[r²SCAN on HSE06 geometries] diamond cubic Si, W_{i}, +1 charge state, S = 1/2, near-C3v symmetry (remark: sensitive to the k-mesh): spin population summed over all Si atoms = 0.71 electrons, spin population summed over all W atoms = 0.29 electrons